H-covered Si(001)-2×1, reaction GeH3(g) + H* → GeH4(g) (abstraction by a radical) at a surface Si atom, 2.36 nm² cell | HSE06-D3(BJ)//r2SCAN+rVV10 (remark: its k-points omit Γ, so the gap may be too wide) | calculated thin-slab band gap including surface states before the reaction: 2.41 eV | energy of the slab's highest occupied state with respect to vacuum prior to reaction: -5.62 eV | lowest unoccupied energy level of the starting slab with respect to vacuum: -3.21 eV | calculated electronic gap of the thin slab model with its surface states in the TS structure: 1.64 eV | calculated final-state band gap E$_{g}$ of the thin slab (with surface states, without any gas-phase product): 1.57 eV | highest occupied level of the slab relative to the vacuum level after the reaction and removal of any gaseous product: -5.32 eV
SiO$_{2}$ (amorphous, OH coverage 4.1 nm⁻²), reaction O-H* + SiH3(NiPr2) → O-SiH2(NiPr2)* + H2 (first ligand exchange), in-plane supercell area of 1.45 nm² | HSE06-D3(BJ)//r2SCAN+rVV10 (remark: one patch of a glass that a learned potential made) | calculated thin-slab band gap including surface states before the reaction: 7.32 eV | energy of the slab's highest occupied state with respect to vacuum prior to reaction: -9.09 eV | lowest unoccupied energy level of the starting slab with respect to vacuum: -1.78 eV | calculated electronic gap of the thin slab model with its surface states in the TS structure: 5.13 eV | calculated final-state band gap E$_{g}$ of the thin slab (with surface states, without any gas-phase product): 4.94 eV | highest occupied level of the slab relative to the vacuum level after the reaction and removal of any gaseous product: -6.51 eV